Simulation summary

| Formula | Case | Method | Remark | Result |
|---|---|---|---|---|
| O vacancy near the interface of SiO₂ on the polar faces of GaN | 6.1 Å into the amorphous SiO2 from interface 1, the Ga face, (0001), of GaN against SiO2, total charge 0, reaction: Si-Si + H2 → Si-H + H-Si | HISS | one path at one site in one model; may include a change elsewhere in the stack; not checked against measurements | energy of the initial state relative to the neutral site alone and H2 in the gas 0.09 eV; energy of the transition state relative to the neutral site alone and H2 in the gas 2.11 eV; energy of the final state relative to the neutral site alone and H2 in the gas -1.95 eV |
| O-vacancy defect near the interface of an amorphous Hf₀.₅Zr₀.₅O₂ film on amorphous SiO₂ | 0.3 Å into the amorphous Hf0.5Zr0.5O2 from interface 1, total charge 0, reaction: the O vacancy + H2 → 2 H on its cations | HSE06 | one path at one site in one model; the H2 is bound to the site; the reactants have a lower arrangement; not checked against measurements | energy of the initial state relative to the neutral site alone and H2 in the gas 0.54 eV |
| regular Si-O bond near the Si₄O₅N₂/Si(001) interface | 1.4 Å into the amorphous Si4O5N2 from interface 1, total charge 0, reaction: among the atoms of Si-O + H2, a step that breaks H-H and forms Si-H and O-H | RPBE | one path at one site in one model; not checked against measurements | energy of the initial state relative to the neutral site alone and H2 in the gas 0.12 eV |
| regular Ge-O bond near the GeO₂/Ge(001) interface | 1.4 Å into the amorphous GeO2 from interface 1, total charge 0, reaction: Ge-O + H2 → Ge-H + H-O | HISS | one path at one site in one model; may include a change elsewhere in the stack; not checked against measurements | energy of the initial state relative to the neutral site alone and H2 in the gas 0.15 eV; energy of the transition state relative to the neutral site alone and H2 in the gas 1.81 eV; energy of the final state relative to the neutral site alone and H2 in the gas -0.15 eV |
| O-vacancy defect near the Al-doped HfO₂/SiO₂/Si(001) interfaces | 2.3 Å into the amorphous SiO2 from interface 2, the first interface of SiO2 with HfO2, total charge 0, reaction: Si-Si + H2 → Si-H + H-Si | RPBE | one path at one site in one model; not checked against measurements | energy of the initial state relative to the neutral site alone and H2 in the gas 0.41 eV; energy of the transition state relative to the neutral site alone and H2 in the gas 2.25 eV; energy of the final state relative to the neutral site alone and H2 in the gas -0.18 eV |
| regular La–O bond near the interface between amorphous HfO₂ and amorphous La₂O₃ on top of it | 0.9 Å into the amorphous HfO2 from interface 1, total charge 0, reaction: La-O + H2 → La-H + H-O | HSE06 | one path at one site in one model; the H2 is bound to the site; not checked against measurements | energy of the initial state relative to the neutral site alone and H2 in the gas 1.26 eV; energy of the transition state relative to the neutral site alone and H2 in the gas 1.71 eV; energy of the final state relative to the neutral site alone and H2 in the gas 1.36 eV |
| O-vacancy defect near the interface of an amorphous La₂O₃ film on amorphous SiO₂ | 2.4 Å into the amorphous La2O3 from interface 1, total charge 0, reaction: the O vacancy + H2 → 2 H on its cations | HISS | one path at one site in one model; the start was held apart, and is no minimum; a lower spin state wasn't relaxed; not checked against measurements | energy of the initial state relative to the neutral site alone and H2 in the gas 0.22 eV |
| an O vacancy near the interface of nitrided SiO2 on the polar faces of 4H-SiC | 0.6 Å into the amorphous SiO2 from interface 2, the C face, (000-1), of 4H-SiC against nitrided SiO2, total charge 0, reaction: Si-C + H2 → Si-H + H-C | r2SCAN+rVV10 | one path at one site in one model; may include a change elsewhere in the stack; the reactants have a lower arrangement; not checked against measurements | energy of the initial state relative to the neutral site alone and H2 in the gas 0.33 eV |
| O vacancy in the interface region of SiO₂ on Si(001), model 3 | 0.9 Å into the Si from interface 1, total charge 0, reaction: Si-Si + H2 → Si-H + H-Si | r²SCAN | one path at one site in one model; not checked against measurements | energy of the initial state relative to the neutral site alone and H2 in the gas 0.12 eV; energy of the transition state relative to the neutral site alone and H2 in the gas 1.60 eV; energy of the final state relative to the neutral site alone and H2 in the gas -0.43 eV |